{"formula": "Ba2NiSi3 (barium nickel silicide)", "sg": "P-62m", "case": "neutral vacant silicon site, site 6k at 0.22 0.54 0.5, Si-rich", "xc": "DFT (r2SCAN)", "formation energy before geometry optimization [eV]": 1.79, "ΔM_net [μB]": 0.0}
{"formula": "ZrPtGa", "sg": "P-62m", "case": "neutral Zr vacancy, Zr-rich", "xc": "DFT (r2SCAN)", "remark": "Another defect let the crystal relax to a form that is 8 meV per atom lower, so the crystal may be unstable, though in a metal so small a gain may come from the sampling of k-points", "formation energy before geometry optimization [eV]": 3.75, "ΔM_net [μB]": 0.0}
{"formula": "polar orthorhombic hafnium oxide", "sg": "Pca2_1", "case": "neutral vacant oxygen site, site 4a at 0.23 0.96 0.75, O-rich", "xc": "DFT (r2SCAN)", "formation energy before geometry optimization [eV]": 6.69, "ΔM_net [μB]": 0.0}
{"formula": "LiBC4N4 (lithium tetracyanoborate)", "sg": "P-43m", "case": "neutral vacant lithium site, Li-rich", "xc": "DFT (r2SCAN)", "formation energy before geometry optimization [eV]": 8.15, "ΔM_net [μB]": 1}
{"formula": "Zr3Si (zirconium silicide)", "sg": "P4_2/n", "case": "neutral vacant zirconium site, site 8g at 0.03 0.57 0.24, Zr-rich", "xc": "DFT (r2SCAN)", "formation energy before geometry optimization [eV]": 3.12}
{"formula": "AgCd2GaTe4", "sg": "I-42m", "case": "neutral Ag vacancy, Ag-rich", "xc": "r2SCAN+rVV10", "formation energy before geometry optimization [eV]": 0.96}
{"formula": "Ba2BiTaO6", "sg": "C2/m", "case": "neutral Ba vacancy, Ba-rich", "xc": "DFT (r2SCAN)", "formation energy before geometry optimization [eV]": 8.37, "ΔM_net [μB]": 0.0}
{"formula": "aluminogermanate sodalite Li4Al3Ge3O12I", "case": "neutral vacant oxygen site, O-rich", "xc": "DFT (r2SCAN)", "formation energy before geometry optimization [eV]": 5.46, "ΔM_net [μB]": 0.0}